DFT results

r2SCAN+rVV10 run on rhombohedral DyH₂Br (R3̄m) (remark: 4f levels left out) finished: calculated least direct gap = 2.29 eV
HSE06 run on orthorhombic In₂Ba₃P₄ (Pnnm) finished: calculated least direct gap = 1.16 eV, calculated band gap with spin-orbit coupling = 1.15 eV
HSE06 run on rhombohedral RhNa₂TeO₆ (R3) finished: calculated least direct gap = 2.07 eV
HSE06 run on orthorhombic NiGdCsO₃ (Cmcm) finished: calculated least direct gap = 3.55 eV